Crystal, Case, Method, Remark, Result
Pca2_1 HfO₂ (111) slab in vacuum (2 cation layers), "P ∥ c, 4 H₂O(ads) per face and 1 H⁺ transferred (+ face → − face) per 45 Å² cell", one-shot HSE06 on r2SCAN+rVV10 orbitals and geometries, not checked against measurements, "E_surf (mean of both faces, relative to the crystal and free H2O at 0 K) -0.18 J/m²; formation energy relative to monoclinic P21/c bulk and gas-phase H₂O at 0 K -52.5 meV per cation; energy of the parent bulk crystal relative to the bulk monoclinic (P21/c) phase 71.9 meV per cation; H₂O uptake energy per cell with respect to the clean slab (negative values favor uptake) -7.887 eV"
unsupported 16-cation-layer Hf₀.₅Zr₀.₅O₂ (112) slab cleaved from the tetragonal P42/nmc phase, "indices defined for lattice constants 3.6, 3.6, 5.2 Å, hafnium and zirconium occupying alternate planes, nothing adsorbed", r2SCAN on r2SCAN+rVV10 geometries, not checked against measurements; it may have no barrier to the lower form; only metastable, E_surf (mean of both faces) 1.66 J/m²; energy difference E − Em (m: bulk monoclinic P21/c phase) 352.0 meV per cation; abs. face-to-face vacuum-level offset 0.01 eV